Computed values

Compound & System & Functional & Remark & Result \\
\hline
Mo(321) with adsorbed CH$_3$CCHC(CH$_2$)O & - & RPBE//rev-vdW-DF2 & the same calculation in rev-vdW-DF2 missed its lab check & E$_{form}$ (ref. CH$_4$(g), H$_2$O(g), H$_2$(g)) 4.82 eV \\
O vacancy near the interface of orthorhombic Hf$_{0.5}$Zr$_{0.5}$O$_2$(100) on amorphous SiO$_2$ & o-Hf$_{0.5}$Zr$_{0.5}$O$_2$, 4.5 Å from interface 1, 2×Hf + 1×Zr coordination & TASK & one site in one model; shallow levels aren't counted & most stable charge state for E$_F$ at the valence band maximum of orthorhombic Hf$_{0.5}$Zr$_{0.5}$O$_2$ 2 e; favored charge state at E$_F$ = E$_C$ of orthorhombic Hf$_{0.5}$Zr$_{0.5}$O$_2$ 0.00 e \\
gaseous Al2(C6H14NO)2(Me)4 (C6H14NO has SMILES CNCC(C)(C)C[O-]) & from the crystal with space group P21/c, 2 formula units per primitive cell & rev-vdW-DF2 & - & dipole moment μ 0.00 D; average Al–O bond length 1.916 Å; average Al–C bond length 2.003 Å; average Al–N bond length 2.227 Å \\
2×1-reconstructed Si(001) with rebonded SB steps, otherwise H-terminated & reaction H2S(g) → SH* + H* (dissociative adsorption) at two neighbouring rebonded atoms at a step's foot (bare Si and bare Si), surface cell area 4.73 nm² & r²SCAN+rVV10 & - & ZPE correction to the adsorption energy of the unreacted adsorbed state 0.08 eV; change in zero-point energy from the separated reactants to the product 0.07 eV \\
transition state in the aqueous cleavage of the Si-Si bond of SiH2(SiH3)-SiH3 (a cluster model of silicon) by two HF & 3 further explicit waters, etchant at 1 mol/L, its parts already together, direct path with no adduct; at this point: Si-F forms, Si-Si breaks and 5 H transfers & ωB97M-V/SMD//B3LYP-D4 & - & Wiberg bond index of the Si–Si bond to the leaving group 0.21; IAO charge on the central Si atom 0.80 e; IAO charge on the leaving Si -0.06 e; WBI of the forming Si–F bond 0.52 \\
gas-phase reaction HfCp2Cl2 + cyclo[NHSiH2NHSiH2] → Hf(cyclo[NSiH2NHSiH2])Cp2Cl + HCl & second reactant: a molecular model of a silazane ring of two Si; surface modeled: silicon nitride & transition-state theory with Eckart tunneling on ωB97M-V//ωB97X-D3(BJ) & not checked against measurements; a structure keeps a stray imaginary mode & log10 of the high-pressure-limit rate constant (cm³ molecule⁻¹ s⁻¹) at 100 °C -20.5; log10 of the high-pressure-limit rate constant (cm³ molecule⁻¹ s⁻¹) at 200 °C -19.3; log10 of the high-pressure-limit rate constant (cm³ molecule⁻¹ s⁻¹) at 300 °C -18.6; log10 of the high-pressure-limit rate constant (cm³ molecule⁻¹ s⁻¹) at 400 °C -18.2 \\
gas-phase dissociative ionization e⁻ + Si(allyl)F3 → SiF3⁺ + allyl + 2 e⁻ & - & ωB97M-V//ωB97X-D3(BJ) & not checked against measurements & reaction threshold energy from thermochemistry at 0 K 12.68 eV \\
amorphous In2O3 & In atom (neighbours O at 2.14, 2.15, 2.17, 2.20 and 2.20 Å; nearest metal In at 3.12 Å; 2.14 Å from the defect) at an O vacancy (charge +2; the missing O was bonded to 3 In; nearest metals In at 2.1 Å, In at 2.5 Å, In at 3.3 Å, In at 3.4 Å and In at 3.5 Å) & r2SCAN & such values missed their lab check, which had only other elements; a learned potential made the glass; includes a lasting rearrangement of the glass; the sign means little, as η is near 1 & ¹¹⁵In quadrupolar coupling constant C_Q 189 MHz; asymmetry η$_Q$ of the quadrupole coupling tensor 0.96 \\
gaseous RuBr2(CO)3⁺ & doublet, cation of: dibromotricarbonylruthenium & ωB97X-D3(BJ) & - & smallest C–Ru–C bond angle 90 degrees; largest angle subtended at Ru by two C atoms 94 degrees \\
dissociative electron attachment to gas-phase HN$_3$ yielding H⁻ and NNN & parent molecule: hydrazoic acid & ωB97M-V//ωB97X-D3(BJ) & not checked against measurements & reaction threshold energy from thermochemistry at 0 K 3.01 eV \\
Ge diffusion in bulk fcc Cu & - & PBEsol & the same calculation in r2SCAN missed its lab check & substitutional Ge energy relative to the most stable Ge site there 0.00 eV; energy of the Ge–vacancy complex on Cu sites above the most stable Ge configuration there 1.05 eV \\
AlN in the NaCl (B1) structure containing 16.7% magnesium and 16.7% hafnium on the metal sites & fully relaxed Al$_{32}$Mg$_8$Hf$_8$N$_{48}$ supercell, one special quasi-random structure & r²SCAN+rVV10 & - & effective CN of N 5.8; mean bond length of nitrogen atoms 2.085 Å \\